Sb2Te3 (space group P-3m1), temperature: 600, bands: hse06, carriers: electrons, doping: 19; strained cells' stresses (r2SCAN+rVV10); longitudinal elastic stiffness given to AMSET: 51 GPa
rhombohedral BaTiO3; G0W0 with spin-orbit coupling; calculated energy band gap: 4.07 eV [measured: BaTiO3 (perovskite, P4mm): band gap 3.22 eV]
NaZn2InTe4 (space group Pmn21); r2SCAN meta-GGA; bulk modulus B0: 35 GPa
BaCu (space group P63/mmc); r2SCAN+rVV10; rigidity modulus: 8 GPa; Young's modulus of elasticity: 20 GPa